Simulation summary

compound	symmetry	case	theory	remark	surface energy per unit area [J m-2]
tetragonal Ca-Mg-La compound CaMgLa2 (110) surface	P4/mmm	11.3 Å thin film	DFT-r2SCAN	-	0.70
monoclinic Ba3MoO6 (barium molybdenum oxide)	C2/m	(010) surface, 12.1 Å thin film	BEEF-vdW	doubtful: it includes the strain energy of another functional's geometry	0.58
fluorite-type PtAl2	Fm-3m	(311) surface, 3.6 Å film	BEEF-vdW	doubtful: it includes the strain energy of another functional's geometry	1.63
rhombohedral Cd2In2O5 (cadmium indium oxide)	R3m	(11-20) surface, 7.1 Å thin film	vdW-DF2	doubtful: it includes the strain energy of another functional's geometry	0.80
monoclinic Ca3HfZr2N6 (calcium hafnium zirconium nitride)	C2/m	(100) surface, 21.1 Å thin film	DFT-r2SCAN	-	1.06
orthorhombic NbYN2O (010) surface	Pmc21	6.2 Å thin film	DFT-r2SCAN	-	0.78
Sc3PdGa2	P4/mmm	(101) surface, 9.4 Å film	DFT-HSE06	doubtful: it includes the strain energy of another functional's geometry	1.55
MnFe2Ni3	C2/m	(100) surface, 7.4 Å film	DFT-r2SCAN	-	2.26
La3Al3Si	Imm2	(010) surface, 4.4 Å film	DFT-PBEsol	-	1.17
monoclinic Y2IrSi2 (yttrium iridium silicide)	C2/m	(010) surface, 6.3 Å thin film	DFT-r2SCAN	-	1.81
rhombohedral Zr-Ta-Ir-Ga compound ZrTa2Ir2Ga2 (10-11) surface	R-3m	7.4 Å thin film	PET-OMat-S (machine-learned potential)	-	1.93
zircon-type VBiO4 (100) surface	-	7.3 Å thin film	HISS+SOC	doubtful: it includes the strain energy of another functional's geometry	0.24